Crystal & Symmetry & Case & Functional & Remark & Result \\
\hline
ligand-exchange pathway from TaH$_{3}$I$_{2}$ + BH$_{3}$ to TaH$_{4}$I + BH$_{2}$I in the gas phase & - & - & collision-limit rate theory on ωB97M-V//ωB97X-D3(BJ) & not checked against measurements; no saddle was found, and the real rate may be far lower; the pair may be trapped as a complex & log10 of the upper-bound bimolecular rate constant in cm³/(molecule·s) at 100 °C (high-pressure limit) -24.5; log10 of the upper-bound bimolecular rate constant in cm³/(molecule·s) at 200 °C (high-pressure limit) -21.1; log10 of the upper-bound bimolecular rate constant in cm³/(molecule·s) at 300 °C (high-pressure limit) -18.8; log10 of the upper-bound bimolecular rate constant in cm³/(molecule·s) at 400 °C (high-pressure limit) -17.2 \\
Si–Si bond scission by HF$_{2}$⁻ in water for the silicon model cluster SiH$_{2}$(OH)–SiH(SiH$_{3}$)$_{2}$ & - & microsolvated by 3 extra waters, 1 mol/L etchant, associative route & ωB97M-V/SMD//B3LYP-D4 & this method missed its lab check & electronic energy of the bond-cleaved second intermediate (new substituent at the center) measured from the reactants at infinite separation -35.5 kJ/mol \\
atomic I on Co-precovered (20.5 nm⁻²) Co/Si-terminated CoSi(100) & - & in-plane cell area 1.17 nm² & rev-vdW-DF2 & - & shortest I-Co distance (adsorbate I, surface Co) 2.60 Å \\
bare GaAs(110) & - & reaction SiH3(NiPr2) → SiH3* + NiPr2* (dissociative adsorption), 1.35 nm² cell & transition-state theory on ωB97M-V//r2SCAN+rVV10 & r2SCAN+rVV10 missed its lab check on barriers; a higher saddle may lie on the way & log10[k(100 °C)/s⁻¹], starting from the adsorbed state -5.8; log10[k(200 °C)/s⁻¹], starting from the adsorbed state -1.9; log10[k(300 °C)/s⁻¹], starting from the adsorbed state 0.7; log10[k(400 °C)/s⁻¹], starting from the adsorbed state 2.4 \\
rutile titanium dioxide & P4$_{2}$/mnm & fluorine-fluorine pair (F$_\text{O}$–F$_\text{O}$), charge +1, spin 1/2, about C1 symmetry, nucleus: O with 3 Ti at 1.88 to 2.03 Å, 2.03 Å from the atom with the most spin & r2SCAN on HSE06 geometries & this charge is never the stable one; in a test radical the isotropic part was over 25% off the all-electron value & ¹⁷O hyperfine coupling (A$_{xx}$ + A$_{yy}$ + A$_{zz}$)/3 3.73 MHz; anisotropic ¹⁷O hyperfine coupling constant b (A∥ = a + 2b) -1.89 MHz \\
amorphous indium gallium zinc oxide with an atomic ratio of In:Ga:Zn = 10:1:1 & - & O atom (bonded to 4 In; 2.94 Å from the defect) at an O vacancy holding two H (charge +2; as one H on metal and a hydroxyl; the missing O was bonded to 3 In and 1 Ga; nearest metals Ga at 1.8 Å, In at 2.2 Å, In at 2.5 Å, In at 2.8 Å and In at 3.6 Å) & r2SCAN meta-GGA & not checked against measurements; a learned potential made the glass; includes a lasting rearrangement of the glass; without the cell's charged background, about 0.2 eV higher per unit of positive charge; with the core hole its sign may differ & O 1s XPS binding energy shift (initial-state approximation) referenced to the mean of all O sites in the defect-free film 0.29 eV; ΔE$_{B}$(O 1s, initial state) with respect to the same site in the defect-free cell 0.19 eV \\
Si (silicon) & Fd$\bar{3}$m & La interstitial at the 90° Shockley partial dislocation, Burgers vector 1/6⟨112⟩, line along ⟨110⟩, glide plane (111), core structure: glide set, with the single-period reconstruction, one defect per 15.4 Å of line & HSE06 on r2SCAN geometries & the same calculation in r2SCAN missed its lab check; the clean core has a lower form, which was corrected for & E$_{b}$ to the dislocation (E$_{b}$ > 0 attractive), E$_{F}$ − E$_{VBM}$ = 0.1 eV 3.31 eV; E$_{b}$ to the dislocation (E$_{b}$ > 0 attractive), E$_{F}$ − E$_{VBM}$ = 0.98 eV 2.50 eV \\
amorphous In-Ga mixed oxide with a molar In-to-Ga ratio of 2:1 & - & O atom (bonded to 1 In and 2 Ga; to 2 In and 1 Ga without the defect; 3.95 Å from the defect) at an O vacancy (charge 0; the missing O was bonded to 4 In; nearest metals In at 1.7 Å, In at 1.9 Å, In at 2.3 Å, In at 2.4 Å and Ga at 3.5 Å) & r2SCAN meta-GGA & not checked against measurements; a learned potential made the glass; it may ionize in a larger cell; with the core hole its sign may differ & O 1s XPS binding energy shift (initial-state approximation) referenced to the mean of all O sites in the defect-free film -0.26 eV; ΔE$_{B}$(O 1s, initial state) with respect to the same site in the defect-free cell 0.01 eV \\
Hf$_{0.5}$Zr$_{0.5}$O$_{2}$:Ce (Pca2₁, Ce on 12.5% of cation sites) & - & 0% biaxial strain relative to the polar phase's (111) plane, lowest-energy orientation for this phase, one Hf$_{14}$Zr$_{14}$Ce$_{4}$O$_{64}$ SQS cell & DFT (PBEsol) & not checked against measurements & shortest pseudocubic lattice parameter 5.093 Å; intermediate axis length of the pseudocubic unit cell 5.121 Å; max(a$_{pc}$, b$_{pc}$, c$_{pc}$) 5.271 Å \\
low quartz (silica) & - & nitrogen-zirconium pair (N$_\text{O}$–Zr$_\text{Si}$), lowest formation energy configuration for each q & HSE06 hybrid DFT & the pair may not be bound; not checked against measurements & (0/+1) CTL above the VBM 1.71 eV \\
wurtzite AlN with In on 4.17% of the cation sites and La on 4.17% of the cation sites & - & stress-free, one quasi-random Al44In2La2N48 cell, uniform polarization reversal through the layered hexagonal structure & r2SCAN+rVV10 & - & average volume per cation in the transition-state structure 20.76 Å3; c/a ratio at the transition state 1.281; computed energy band gap (at the transition state) 2.97 eV \\
amorphous InGaZnO4 with 6.9 OH per nm² & - & band of the O-H stretch of OH bonded to Ga (one mode per cell) at the reacting site before the step O-H* + O-SiMe2(NMe2)* → (O)2SiMe2* + HNMe2 (earlier: SiMe2(NMe2)2 binds at O-H and loses NMe2 as HNMe2), 1.2 nm² cell & DFT (PBEsol) & one small patch, and a learned potential made the glass & mean length of the bonds involved in the stretch 0.974 Å \\
amorphous indium gallium zinc oxide with an atomic ratio of In:Ga:Zn = 2:1:2 & - & In atom (with a share of the trapped electrons; neighbours O at 2.18 and 2.19 Å; nearest metal Zn at 3.06 Å; 3.56 Å from the defect) at interstitial H (charge -1; as a hydroxyl; nearest metals Zn at 2.4 Å, In at 2.5 Å, Zn at 2.6 Å, Zn at 3.0 Å and In at 3.0 Å) & r2SCAN meta-GGA & not checked against measurements; a learned potential made the glass; it may ionize in a larger cell; metals trap two of the electrons, and in HSE06 such forms are almost never as stable as charge +1; includes a lasting rearrangement of the glass; without the cell's charged background, about 0.2 eV higher per unit of positive charge; with the core hole its sign may differ & In 1s XPS binding energy shift (initial-state approximation) referenced to the mean of all In sites in the defect-free film 0.26 eV; ΔE$_{B}$(In 1s, initial state) with respect to the same site in the defect-free cell -0.33 eV \\
the aqueous cleavage of the Si-H bond of SiH(SiH3)2-H (a cluster model of silicon) by F⁻ & - & 6 further explicit waters, etchant at 1 mol/L, associative path & LC-ωPBE-D3(BJ)/SMD//B3LYP-D4 & this method missed its lab check & G(reactant complex) − G(separated reactants) at 25 °C 19.7 kJ/mol; ΔG of TS1 for Si-F bond formation at 25 °C with respect to the separate reactants 61.1 kJ/mol; Gibbs free energy change for forming the intermediate adduct from the separated reactants at 25 °C 57.8 kJ/mol; ΔG$_{TS2}$ (Si-H breaking + H transfer, T = 25 °C, relative to the free reactants) 110.4 kJ/mol; ΔG$_{PC}$ relative to isolated reactants (T = 25 °C) -10.0 kJ/mol \\
β-Si3N4(0001) with 6.0 NH2 and 6.0 NH per nm² & - & loss peak (mostly the free N-H stretch of hydrogen-bonded NH2 bonded to Hf and Si) in the infrared difference spectrum (after less before, reacting groups only, field normal to the surface, 20 cm-1 line width) of the step N-HfCl2(NH2)* + NH3 → N-HfCl(NH2)2* + HCl (earlier: HfCl4 binds at N-H and loses Cl as HCl, then NH3 replaces the grafted group's Cl with NH2, releasing HCl), 1.5 nm² cell & r2SCAN+rVV10 & not checked against measurements; the product may have lower forms & lost infrared intensity, normalised to one cell and quoted for a single line of matching height 10 km/mol \\
Si$_{40}$C$_{44}$H$_{60}$ model of a-SiC:H at 42 at% H & - & reaction Si-C + CH3OH → Si-OCH3 + H-C of one molecule with one Si-C bond, at one 1.88 Å bond picked for a low transition state, with the attacked Si bonded to 4 C, and the leaving C to 4 Si at angles of 85°, 119° and 137° to the bond, at the transition state & r2SCAN+rVV10 & the glass is a bond-switching model; other bonds change too; the attacked bond doesn't fully break & Bader charge on the attacked Si atom 2.74 e; leaving C Bader charge -2.57 e; QTAIM charge of the molecule's O atom -1.27 e; net Bader charge on the transferring H 0.39 e \\